DFT results

Zn2SiO4-III (space group Pnma)
functional: r2SCAN with the gap of HSE06, with independent particles
extinction coefficient k of the film at 532 nm: 0.00
film RI at 532 nm: 1.70

AgGaTe2 (space group I-42d)
functional: r2SCAN with the gap of HSE06, with independent particles
extinction coefficient k of the film at 532 nm: 0.89
film RI at 532 nm: 4.00

Ba₂Zn₇F₁₈ (space group P-1)
functional: r2SCAN with the gap of HSE06, with independent particles
extinction coefficient k of the film at 532 nm: 0.00
film RI at 532 nm: 1.53

Sc₄In₂O₉ (space group P-3c1)
functional: r2SCAN with the gap of HSE06, with independent particles
extinction coefficient k of the film at 532 nm: 0.00
film RI at 532 nm: 2.05